DFT results

With DFT-LDA, we obtain for rhombohedral KScO2 [R-3m] a volume of 12.9 Å³/atom.